a 5-layer-thick WS₂ film stacked AbA-CaC-AcA-CbC-BcB (atomic planes listed from the bottom, A/B/C for anions and a/b/c for cations) was studied in r²SCAN+rVV10, where its spacing between the facing atomic planes of layers 1 and 2 (from the bottom) equals 3.126 Å, its spacing between the facing atomic planes of layers 2 and 3 (from the bottom) equals 3.126 Å, its spacing between the facing atomic planes of layers 3 and 4 (from the bottom) equals 3.117 Å and its spacing between the facing atomic planes of layers 4 and 5 (from the bottom) equals 3.134 Å. Within LDA, a 5-layer stack of WSe2 in AbA CaC AcA CaC AcA stacking (sites lettered from the bottom, anions in capitals) (remark: not checked against measurements) is found to have a spacing between the facing atomic planes of layers 1 and 2 (from the bottom) of 3.084 Å, a spacing between the facing atomic planes of layers 2 and 3 (from the bottom) of 3.075 Å, a spacing between the facing atomic planes of layers 3 and 4 (from the bottom) of 3.075 Å and a spacing between the facing atomic planes of layers 4 and 5 (from the bottom) of 3.067 Å. Within LDA, a 3-layer stack of BN in Ab Ca Ab stacking (atomic planes listed from the bottom, A/B/C for anions and a/b/c for cations) (remark: not checked against measurements) is found to have a spacing between the facing atomic planes of layers 1 and 2 (from the bottom) of 3.224 Å and a spacing between the facing atomic planes of layers 2 and 3 (from the bottom) of 3.224 Å.